Compound & Space group & Case & Method & Remark & Result \\
\hline
ZrH$_{4}$···SiH$_{3}$F product complex formed by gas-phase ligand exchange between ZrH$_{3}$F and SiH$_{4}$ & - & singlet & ωB97X-D3(BJ) & - & Mayer bond order of the extra hydrogen–silicon bond connecting the two reactant fragments 0.48; Hirshfeld charge of the first reactant fragment -0.08 e \\
F- and NH-containing amorphous Si$_{3}$N$_{4}$ after atomic rearrangement & - & one impact of a neutral 50 eV Ar atom, incident at 30° from the normal, on a line that passes 0.63 Å from N 1.0 Å below the top and 1.27 Å from H 0.8 Å below the top, slab at 0 K & r2SCAN molecular dynamics & one trajectory, not a mean; a learned potential made the glass & largest kinetic energy acquired by a recoiling F atom of the target 8.45 eV; largest kinetic energy acquired by a recoiling H atom of the target 3.16 eV \\
amorphous In-Ga-Zn oxide (In:Ga:Zn = 1:3:2) & - & O atom (bonded to 2 Ga and 1 Zn; 3.09 Å from the defect) at an O vacancy with one H 3.9 Å away (charge -1; as H on metal; the missing O was bonded to 1 Ga and 3 Zn; the metals nearest to the vacant site are Ga at 1.6 Å, Zn at 1.6 Å, Ga at 2.0 Å, Ga at 3.2 Å and Ga at 3.3 Å) & DFT-r2SCAN & such values missed their lab check; a learned potential made the glass; it may ionize in a larger cell; metals trap two of the electrons, and in HSE06 such forms are almost never as stable as charge +1 & C_Q(¹⁷O) 4.11 MHz; EFG asymmetry parameter η 0.45 \\
diffusive transport of palladium in the bulk of iridium & - & - & RPBE & the same calculation in r2SCAN missed its lab check & E$_{m}$ of the substitutional Pd–Ir vacancy pair 2.44 eV \\
perovskite-phase SrTiO$_{3}$ with Ba occupying 2 of the Sr sites and Hf occupying 2 of the Ti sites in 8 formula units & - & one quasi-random cell, stress-free, space group Cc, pseudocubic axes a ≤ b ≤ c & r2SCAN+rVV10 & not checked against measurements; omits the quantum motion that keeps real SrTiO3 non-polar; includes local shifts around the defects & avg. Ti polar shift ∥ a 0.060 Å; average b-axis polar displacement of titanium atoms 0.060 Å; mean polar off-centring of titanium along the c axis 0.130 Å \\
hexagonal La$_{2}$O$_{3}$, clean (0001) surface & - & etch step COF2(g) → COF (on 1 La and 1 O) + F (on 3 La), with the surface's La-O formed (COF2 breaking its C-F bond), 1.20 nm² cell & r2SCAN+rVV10 & the saddle covers only a later part of the step & fluorine–carbon separation in the transition state for the bond that breaks 1.77 Å \\
surface reaction SiH$_{3}$CH$_{3}$* → CH$_{3}$* + SiH$_{3}$* on NiSi(111) (Ni/Si termination) precovered with 0.6 iPr-dad/nm² & - & 1.54 nm² cell, iPr-dad: 1,4-diisopropyl-1,4-diazabutadiene & rev-vdW-DF2 & this method missed its lab check on clean surfaces' barriers; a lower path, on which other bonds change too, may exist & E$_{TS}$ − E(separately adsorbed products) 2.92 eV; E$_{a}$,app (from the gas-phase reactant) 1.33 eV \\
Cr segregant at the coincidence interface between Rh(111) and β-Si$_{3}$N$_{4}$(0001) & - & one solute atom per 1.56 nm², matched at 25:3 surface cells, rotated by 30°, Si3N4 strained by 2% and 2% & DFT-r2SCAN & this method missed its lab check; an idealized interface, with no sites tried inside the Si3N4; the host has moments that may be an artifact; the fracture surfaces are metastable; includes a transfer of charge that parted faces wouldn't have & Rice-Wang embrittlement energy per solute atom, signed negative for embrittlers and positive for cohesion enhancers, solute ending up on the Si$_{3}$N$_{4}$ fracture surface 0.71 eV; ΔW$_{sep}$/A, solute on the Si$_{3}$N$_{4}$ fracture surface 0.07 J m⁻² \\
clean Pd(111) & - & ordered monolayer of the phosphonic acid C8H19O3P (R-PO(OH)2 → RPO3H* + ½ H2, R = octyl), 3.81 molecules per nm², 1 per cell & BEEF-vdW on rev-vdW-DF2 geometries & not checked against measurements; r2SCAN+rVV10's magnetism here may be an artefact & φ (uncoated substrate) 5.46 eV \\
amorphous mixed oxide of indium, gallium and zinc in the atomic proportions 2:1:2 & - & O atom (neighbours Zn at 1.86 Å (which has 4 O), Zn at 1.95 Å (4 O), In at 2.02 Å (5 O); 2.81 Å from the defect) at an O vacancy holding one H (charge -1; as H on metal; the missing O was bonded to 1 Ga and 3 Zn; nearest metals Zn at 1.7 Å, Ga at 2.1 Å, Zn at 2.5 Å, Zn at 2.8 Å and In at 2.8 Å) & LAK ΔSCF on r2SCAN geometries & not checked against measurements; a learned potential made the glass; it may ionize in a larger cell; metals trap two of the electrons, and in HSE06 such forms are almost never as stable as charge +1; without the cell's charged background, about 0.2 eV higher per unit of positive charge & E$_{B}$(O 1s) − ⟨E$_{B}$(O 1s, defect-free film)⟩ -0.22 eV \\
rutile O$_{2}$Ti & P4$_{2}$/mnm & Mg$_\text{Ti}$-Mg$_\text{Ti}$ pair, charge -1, spin 1/2, about C1 symmetry, nucleus: Mg with 6 O at 1.98 to 2.25 Å, part of the defect, 2.96 Å from the atom with the most spin & DFT-HSE06 & this charge is never the stable one; the isotropic part lacks core polarization & ²⁵Mg isotropic hyperfine coupling constant -0.66 MHz; b(²⁵Mg) = (A∥ − a)/2 -0.53 MHz \\
first intermediate of H$_{3}$PO$_{4}$-assisted hydrolysis of the Si-O bond of the SiO$_{2}$ cluster model SiF$_{3}$-OSi(OH)F$_{2}$ in aqueous solution & - & 3 further explicit waters, etchant at 1 mol/L, associative path; at this point: adduct & ωB97M-V/SMD//B3LYP-D4 & - & Wiberg bond index (WBI) for the Si-O bond to the departing group 0.67; intrinsic atomic orbital partial charge on the central silicon atom 2.06 e; intrinsic atomic orbital (IAO) charge of the departing oxygen -1.03 e \\